Within r²SCAN, with a whole hole, CuGd3O6 (No. 2) is found to have a full-core-hole (FCH) O 1s photoabsorption cross section at the lowest-energy peak of 0.400 Mb, an energy of the first absorption maximum at the oxygen K edge in the full-core-hole (FCH) approximation of 528.29 eV, a first inflection point of the O K-edge with a full core hole of 527.9 eV and a position of the oxygen K-edge absorption maximum in the full core-hole (FCH) approximation of 536.8 eV.

Within r²SCAN, with a whole hole, SrCuO4 (No. 2) is found to have a full-core-hole (FCH) O 1s photoabsorption cross section at the lowest-energy peak of 0.327 Mb, an energy of the first absorption maximum at the oxygen K edge in the full-core-hole (FCH) approximation of 528.6 eV, a first inflection point of the O K-edge with a full core hole of 527.3 eV and a position of the oxygen K-edge absorption maximum in the full core-hole (FCH) approximation of 537.0 eV.

Within r²SCAN, with a whole hole, NaCuSO4F (No. 15) is found to have a full-core-hole (FCH) O 1s photoabsorption cross section at the lowest-energy peak of 1.547 Mb, an energy of the first absorption maximum at the oxygen K edge in the full-core-hole (FCH) approximation of 536.21 eV, a first inflection point of the O K-edge with a full core hole of 534.3 eV and a position of the oxygen K-edge absorption maximum in the full core-hole (FCH) approximation of 537.5 eV.

Within r²SCAN, with a whole hole, Cu3GdSr2O7 (No. 47) is found to have a full-core-hole (FCH) O 1s photoabsorption cross section at the lowest-energy peak of 0.373 Mb.